C3 In3 Ta2 Ti4 in No. 15 was studied in r²SCAN, where its DOS at the Fermi level (SOC included) equals 0.43 per eV per atom.
Within r²SCAN, Mg8 Pt1 in No. 139 is found to have a DOS at the Fermi level (SOC included) of 0.32 per eV per atom and a cohesive energy with SOC of 2.29 eV/atom.